Simulation summary

compound & symmetry & system & method & computed E$_{gap}$ [eV] \\
\hline
zirconium oxide sulfide (ZrOS) & P2$_1$3, No. 198 & (001)-oriented surface, 11.4 Å film & HSE06@PBE & 3.21 \\
Sc$_2$Ge$_2$S$_5$ & P$\bar{3}$m1, No. 164 & two-dimensional crystal, 2 layers & LAK & 1.39 \\